clean Ru(0001) vs. methylated amorphous SiO2 as a proxy for SiOCH, with Si-CH3 and OH densities of 2.8 and 1.4 nm⁻², initial uptake of bis(ethylcyclopentadienyl)ruthenium after the inhibitor methoxytrimethylsilane (100 Pa; a layer with a one-molecule gap in each cell wherever it stays), precursor gas at 10 Pa by transition-state theory on optB88-vdW//r2SCAN+rVV10 (no better than guessing on published processes) (remark: r2SCAN+rVV10 missed its lab check on sticking probabilities; first steps on ideal surfaces, not a film's selectivity; one patch of a glass that a learned potential made; the slab may have a lower form; this approach missed its lab check on selectivity; uptake on Ru(0001) is rough; uptake on SiOCH may be too high) → orders of magnitude by which uptake on Ru(0001) is faster than on SiOCH at 250 °C 11.3, orders of magnitude by which uptake on Ru(0001) is faster than on SiOCH at 350 °C 8.6